Simulation summary

According to r2SCAN, Ru3O8 [Pmma, No. 51] has a maximum atomic magnetic moment μ_max of 0.70 Bohr magnetons, a spontaneous magnetization of 0.00 T, a Fermi-level spin polarization magnitude of 0.00 % and an energy change from FM to the most stable non-FM ordering of -21 meV per magnetic atom. According to r2SCAN, Co2Pt [Cmcm] has a maximum atomic magnetic moment μ_max of 2.07 Bohr magnetons, a spontaneous magnetization of 1.31 T, a Fermi-level spin polarization magnitude of 49 % and an energy change from FM to the most stable non-FM ordering of 141 meV per magnetic atom. At the r2SCAN+U level, CrGaF6 [Imma, No. 74] shows a maximum atomic magnetic moment μ_max of 2.41 Bohr magnetons, a spontaneous magnetization of 0.00 T and an energy change from FM to the most stable non-FM ordering of -1 meV per magnetic atom. According to r2SCAN+U+rVV10, Mn4Pb3SrS4Br8 [Pm, No. 6] has a maximum atomic magnetic moment μ_max of 4.43 Bohr magnetons, a spontaneous magnetization of 0.00 T and an energy change from FM to the most stable non-FM ordering of -12 meV per magnetic atom. At the r2SCAN+U level, Cr2TiV2O10 [P21/m] (remark: the magnetic order is undecided) shows a maximum atomic magnetic moment μ_max of 2.42 Bohr magnetons, a spontaneous magnetization of 0.00 T and an energy change from FM to the most stable non-FM ordering of -6 meV per magnetic atom. According to r2SCAN, Fe4CoNi5 [P4/m] has a maximum atomic magnetic moment μ_max of 2.98 Bohr magnetons, a spontaneous magnetization of 1.77 T, a Fermi-level spin polarization magnitude of 39 % and an energy change from FM to the most stable non-FM ordering of 140 meV per magnetic atom. According to r2SCAN, MgMnSe2 [P-4m2] has a maximum atomic magnetic moment μ_max of 4.28 Bohr magnetons, a spontaneous magnetization of 0.00 T and an energy change from FM to the most stable non-FM ordering of -75 meV per magnetic atom. According to r2SCAN+rVV10, BaNa2Te [I4/mmm, No. 139] (remark: the magnetic order is undecided) has a maximum atomic magnetic moment μ_max of 0.04 Bohr magnetons, a spontaneous magnetization of 0.02 T and a Fermi-level spin polarization magnitude of 5 %. According to HSE06, Mo3W9Gd8O48 [R3, No. 146] (remark: the magnetic order is undecided) has a maximum atomic magnetic moment μ_max of 6.87 Bohr magnetons and a spontaneous magnetization of 0.00 T. At the r2SCAN+U level, RuFeCs4O6 [Amm2, No. 38] (remark: the magnetic order is undecided) shows a maximum atomic magnetic moment μ_max of 3.55 Bohr magnetons, a spontaneous magnetization of 0.25 T and an energy change from FM to the most stable non-FM ordering of 0.0 meV per magnetic atom. According to r2SCAN, Au4Ag4V [I4/mmm, No. 139] has a maximum atomic magnetic moment μ_max of 2.57 Bohr magnetons, a spontaneous magnetization of 0.00 T, a Fermi-level spin polarization magnitude of 0.00 % and an energy change from FM to the most stable non-FM ordering of -38 meV per magnetic atom. According to r2SCAN+U, La3BiFe4O12 [R3] has a maximum atomic magnetic moment μ_max of 3.93 Bohr magnetons, a spontaneous magnetization of 0.00 T and an energy change from FM to the most stable non-FM ordering of -241.4 meV per magnetic atom.